| crystal | space group | case | theory | result |
|---|---|---|---|---|
| Co3Pt3Ni2 | Immm | (100) surface, 9.1 Å film | r2SCAN | magnetic moment 1.09 Bohr magnetons per atom |
| Hf2N | Pnnm | - | r2SCAN | cell volume per atom 15.3 Å³ per atom |
| CoNiCuAl | #216 | Sn_Al center, 1 in 8 | PBEsol | density of states within about 0.4 eV of the Fermi energy 0.847 states/eV per atom |
| TiVO4 | #11 | - | PBEsol+SOC | largest local magnetic moment (spin contribution) 0.902 Bohr magnetons; highest atom-resolved orbital moment mL in absolute value 0.020 Bohr magnetons |
| NbMo4Pt2Cu | P-4m2 | neutral Nb-on-Pt antisite, 32-atom cell | rev-vdW-DF2 | density of states within about 0.4 eV of the Fermi energy 0.760 states/eV per atom |
| Zr4Co7Ge6 | #229 | neutral Zr_Co center (6-fold site), 34-atom cell, from the pure elements | LDA | energy of formation 1.02 eV |
| GaAl3N2P2 | Cm | (010) surface, 6.9 Å film | PBEsol | valence band maximum below the vacuum level 5.29 eV |
| C14 HfFe2 | #194 | (10-10) face, 12.6 Å film | PBEsol | surface energy σ 2.77 J m⁻² |
| LiBaBiI3Cl3 | #1 | - | PBEsol | formation enthalpy -1.49 eV/atom |
| ordered Zr0.8Ti0.2N | #87 | (110) face, 10.0 Å film | r2SCAN+SOC | density of states within about 0.2 eV of the Fermi energy 0.388 states/eV per atom |
| LiMnAsO5 | P-1 | neutral Li vacancy, 32-atom cell | r2SCAN | average nearest-neighbor outward relaxation at the defect site 0.076 Å; maximum displacement of a host atom from its unrelaxed position 0.134 Å |
| SrNi2Ge | #194 | neutral Vac_Sr center, 32-atom cell | r2SCAN | density of states within about 0.4 eV of the Fermi energy 0.584 states/eV per atom |
| Ni2VPO7 | Cm | neutral O vacancy (site 3 of 5), 33-atom cell | r2SCAN | total spin magnetic moment of the cell 12 Bohr magnetons; largest local magnetic moment (spin contribution) 1.692 Bohr magnetons |
| Hf2ZnC | #63 | (001) face, 8.9 Å film | r2SCAN+SOC | density of states within about 0.2 eV of the Fermi energy 0.459 states/eV per atom |
| LaAg3In2 | P63/mmc | (10-10) surface, 12.4 Å film | HSE06 | theoretical band gap 0.00 eV |
| Sr2CdO3 | #71 | (100) face, 10.6 Å film | OFR2 | E_vac − E_CBM 2.68 eV |